Computed values

c(2×2)-Cl phase on Cu(100), half a monolayer in the fourfold hollow sites, reaction Cl* + MoO2Cl2 → MoO2Cl3* (bound by one of its O in the place of that Cl), A = 1.01 nm² per cell by r2SCAN+rVV10 (remark: the saddle may be that of another motion) → QTAIM charge of the reacting Cl atom at the transition state -0.53 e, QTAIM charge of the reacting Mo atom at the transition state 2.47 e, QTAIM charge of the reacting O atom at the transition state -1.05 e